Calculations on chromium substituting for titanium (Cr_Ti) in Ti₂AlC (P6₃/mmc, No. 194) with PBEsol on r²SCAN geometries yield a magnetic moment of Cr of 0 μB.
Calculations on Cr migration by the vacancy mechanism in MoN (Pnma) (on Mo's site, paired with a vacancy of Mo, axes b < c < a) with optB86b-vdW on r²SCAN geometries yield a magnetic moment of Cr (at the transition state) of 0.52 μB.